At the r²SCAN level, cubic CuAuBe<sub>2</sub> [Fm-3m] shows a bulk modulus B<sub>0</sub> of 160 GPa.
At the r²SCAN level, tetragonal Ti<sub>4</sub>VN<sub>5</sub> [I4/m] shows a bulk modulus B<sub>0</sub> of 287 GPa.
At the r2SCAN+U level, orthorhombic LaMnGeO<sub>5</sub> [Pbam] shows a bulk modulus B<sub>0</sub> of 159 GPa.
At the r²SCAN level, Co20Ga3B6 [Fm-3m] shows a bulk modulus B<sub>0</sub> of 205 GPa.
According to r²SCAN, tetragonal thallium metaphosphate [P-42<sub>1</sub>c] has a bulk modulus B<sub>0</sub> of 26 GPa.
According to GGA-PBEsol, HoScMg [Pnma] has a bulk modulus B<sub>0</sub> of 48 GPa.
At the r2SCAN+rVV10 level, tetragonal Mg<sub>4</sub>CdSb<sub>10</sub> [I4<sub>1</sub>] shows a bulk modulus B<sub>0</sub> of 35 GPa.
At the r2SCAN+rVV10 level, monoclinic NaSbS2 [C2/c] shows a bulk modulus B<sub>0</sub> of 30 GPa.
According to GGA-PBEsol, La2Si2ON4 [P21] has a bulk modulus B<sub>0</sub> of 147 GPa.
At the r2SCAN+D4 level, mitrofanovite Pt<sub>3</sub>Te<sub>4</sub> [R-3m] shows a bulk modulus B<sub>0</sub> of 63 GPa.
According to r²SCAN, rhombohedral Pd<sub>2</sub>Be<sub>3</sub>Si [R-3m] has a bulk modulus B<sub>0</sub> of 178 GPa.
At the r2SCAN+U level, tetragonal iron(III) niobate [P-42<sub>1</sub>m] shows a bulk modulus B<sub>0</sub> of 213 GPa.
According to r²SCAN, tetragonal Mg<sub>5</sub>Ag<sub>2</sub>Sb<sub>4</sub> [P-42m] has a bulk modulus B<sub>0</sub> of 46 GPa.
At the r2SCAN+D4 level, ZrSe2 [R-3m] shows a bulk modulus B<sub>0</sub> of 29 GPa.
At the r²SCAN level, Mg6SnO3 [P-3m1] shows a bulk modulus B<sub>0</sub> of 81 GPa.
At the r²SCAN level, tetragonal Li<sub>3</sub>MgNiO<sub>2</sub>F<sub>3</sub> [I4mm] shows a bulk modulus B<sub>0</sub> of 116 GPa.